{"compound": "rhombohedral Ni4CoSi10", "space_group": "R-3m, rhombohedral", "system": "ε = -3% along [0001], all other strain components zero", "method": "MACE-MPA-0 (machine-learned potential)", "energy difference ΔE with respect to the unstrained lattice [meV per atom]": 11.25, "σ (uniaxial, tension positive) [GPa]": -9.536}
{"compound": "α-quartz BeF2", "space_group": "P3121", "system": "+2.25% shear strain between [11-20] and [0001]", "method": "DFT (r2SCAN)", "energy difference ΔE with respect to the unstrained lattice [meV per atom]": 0.458, "shear component of the stress tensor [GPa]": 0.785}
{"compound": "h-BN", "space_group": "P63/mmc", "system": "-1.5% biaxial strain in the (0001) plane", "method": "DFT-LDA", "energy difference ΔE with respect to the unstrained lattice [meV per atom]": 14.71, "mean in-plane stress σ∥ (positive = tensile) [GPa]": -18.36}
{"compound": "CaCu5-type LaCo5", "space_group": "P6/mmm", "system": "-1% uniaxial strain along [1-100]", "method": "MACE-MPA-0 (machine-learned potential)", "energy difference ΔE with respect to the unstrained lattice [meV per atom]": 0.185, "σ (uniaxial, tension positive) [GPa]": -0.464}
{"compound": "orthorhombic AlInAsSb", "space_group": "Pmm2, orthorhombic", "system": "ε = +3.6% along [001], all other strain components zero", "method": "DFT (PBEsol)", "energy difference ΔE with respect to the unstrained lattice [meV per atom]": 8.550, "σ (uniaxial, tension positive) [GPa]": 2.615}
{"compound": "tetragonal ordered W0.5Mo0.5O3", "space_group": "P4mm, tetragonal", "system": "[100] axis strained uniaxially by -0.8%", "method": "MACE-MPA-0 (machine-learned potential)", "energy difference ΔE with respect to the unstrained lattice [meV per atom]": 0.540, "σ (uniaxial, tension positive) [GPa]": -1.467}
{"compound": "cubic ordered Zn0.25Cd0.75O", "space_group": "P-43m, cubic", "system": "under biaxial strain of +1% in the (001) plane", "method": "DFT (PBE)", "energy difference ΔE with respect to the unstrained lattice [meV per atom]": 0.462, "mean in-plane stress σ∥ (positive = tensile) [GPa]": 0.512}
{"compound": "Mo2W2S5Se3", "system": "two-dimensional structure, +3.6% in-plane uniaxial strain perpendicular to the shortest lattice vector", "method": "DFT (PBEsol)", "energy difference ΔE with respect to the unstrained lattice [meV per atom]": 14.19, "σ2D (uniaxial, tensile positive) [N/m]": 4.248}
{"compound": "tetragonal NbTaK2O6", "space_group": "P4/mmm, tetragonal", "system": "[100] axis strained uniaxially by +4.5%", "method": "PET-OMat-S (machine-learned potential)", "energy difference ΔE with respect to the unstrained lattice [meV per atom]": 25.68, "σ (uniaxial, tension positive) [GPa]": 13.01}
{"compound": "rhombohedral AlGa4P2As3", "space_group": "R3m, rhombohedral", "system": "-2.25% (0001) biaxial strain, out-of-plane dimension fixed", "method": "GFN1-xTB (tight binding)", "energy difference ΔE with respect to the unstrained lattice [meV per atom]": 11.70, "mean in-plane stress σ∥ (positive = tensile) [GPa]": -3.880}
{"compound": "rocksalt magnesium sulfide", "system": "under biaxial strain of -1.5% in the (001) plane", "method": "DFT (PBE)", "energy difference ΔE with respect to the unstrained lattice [meV per atom]": 4.204, "mean in-plane stress σ∥ (positive = tensile) [GPa]": -2.605}
{"compound": "rhombohedral FeLa2NaO6", "space_group": "R-3, rhombohedral", "system": "under biaxial strain of +2% in the (11-20) plane", "method": "SevenNet-0 (machine-learned potential)", "energy difference ΔE with respect to the unstrained lattice [meV per atom]": 1.455, "mean in-plane stress σ∥ (positive = tensile) [GPa]": 1.363}
{"compound": "SrSnO3", "space_group": "R-3", "system": "-3% uniaxial strain along [0001]", "method": "PBE+D3", "energy difference ΔE with respect to the unstrained lattice [meV per atom]": 5.096, "σ (uniaxial, tension positive) [GPa]": -3.519}
{"compound": "rhombohedral Mo2Hf2C3", "space_group": "R3m, rhombohedral", "system": "under biaxial strain of +3% in the (11-20) plane", "method": "PET-MAD-S 1.6 (machine-learned potential)", "energy difference ΔE with respect to the unstrained lattice [meV per atom]": 29.02, "mean in-plane stress σ∥ (positive = tensile) [GPa]": 11.97}
{"compound": "tetragonal Sn4PbTe5", "space_group": "I4/mmm, tetragonal", "system": "under biaxial strain of +2% in the (100) plane", "method": "DFT-LDA", "energy difference ΔE with respect to the unstrained lattice [meV per atom]": 7.510, "mean in-plane stress σ∥ (positive = tensile) [GPa]": 1.853}
{"compound": "tetragonal Hg3Pb2S5", "space_group": "I-4m2, tetragonal", "system": "under biaxial strain of -3% in the (001) plane", "method": "PET-OMat-S (machine-learned potential)", "energy difference ΔE with respect to the unstrained lattice [meV per atom]": 5.013, "mean in-plane stress σ∥ (positive = tensile) [GPa]": -0.897}
{"compound": "cubic CsHgCl3", "space_group": "Pm-3m", "system": "-0.75% uniaxial strain along [110]", "method": "MACE-MPA-0 (machine-learned potential)", "energy difference ΔE with respect to the unstrained lattice [meV per atom]": 0.165, "σ (uniaxial, tension positive) [GPa]": -0.224}
{"compound": "beta-platinum(II) iodide", "system": "under +3% shear between [100] and [010]", "method": "DFT-LDA", "energy difference ΔE with respect to the unstrained lattice [meV per atom]": 2.479, "shear component of the stress tensor [GPa]": 0.936}
{"compound": "orthorhombic WTaAs2", "space_group": "Pmm2, orthorhombic", "system": "under biaxial strain of -2.4% in the (100) plane", "method": "PET-OMat-S (machine-learned potential)", "energy difference ΔE with respect to the unstrained lattice [meV per atom]": 21.08, "mean in-plane stress σ∥ (positive = tensile) [GPa]": -8.257}
{"compound": "tetragonal Ag2BaGeS4", "space_group": "I-42m, tetragonal", "system": "under biaxial strain of +3% in the (001) plane", "method": "DFT (PBE)", "energy difference ΔE with respect to the unstrained lattice [meV per atom]": 10.19, "mean in-plane stress σ∥ (positive = tensile) [GPa]": 2.209}
{"compound": "L11 CuPt", "space_group": "R-3m, rhombohedral", "system": "under biaxial strain of -1% in the (0001) plane", "method": "PET-MAD-S 1.6 (machine-learned potential)", "energy difference ΔE with respect to the unstrained lattice [meV per atom]": 2.993, "mean in-plane stress σ∥ (positive = tensile) [GPa]": -3.611}
{"compound": "orthorhombic Sc4YN5", "space_group": "Immm, orthorhombic", "system": "under +3% shear between [100] and [010]", "method": "PET-OMAD-S (machine-learned potential)", "energy difference ΔE with respect to the unstrained lattice [meV per atom]": 4.987, "shear component of the stress tensor [GPa]": 4.479}
{"compound": "ReMoS4", "system": "two-dimensional structure, isotropic in-plane strain of +0.8%", "method": "SevenNet-0 (machine-learned potential)", "energy difference ΔE with respect to the unstrained lattice [meV per atom]": 1.640, "mean in-plane stress (σxx + σyy)/2 (negative in compression) [N/m]": 1.096}
{"compound": "beta-germanium nitride", "space_group": "P6_3/m, hexagonal", "system": "[1-100] axis strained uniaxially by +1.2%", "method": "MACE-MPA-0+D3(BJ) (machine-learned potential)", "energy difference ΔE with respect to the unstrained lattice [meV per atom]": 0.799, "σ (uniaxial, tension positive) [GPa]": 1.900}